Crystal; System; Method; Remark; Transition level above valence band of 4H-SiC (0/-1) [eV]; Transition level below conduction band of 4H-SiC (0/-1) [eV]; Transition level above valence band of amorphous SiO2 (0/-1) [eV]; Transition level below conduction band of amorphous SiO2 (0/-1) [eV]; Transition level above valence band of 4H-SiC (-1/-2) [eV]; Transition level below conduction band of 4H-SiC (-1/-2) [eV]
C_i near SiO2/4H-SiC on the polar (0001) and (0001̄) faces (model 3); interface 1 of 4H-SiC(0001) (Si face) with SiO2, 1.5 Å into the 4H-SiC, 2 C + 1 Si neighbours bonded for q = +2, 1 C + 3 Si for q = -2; HSE06; "one site in one model; its depth differs with its charge; this method missed its lab check"; 2.44; 0.69; 4.94; 2.53; 3.06; 0.07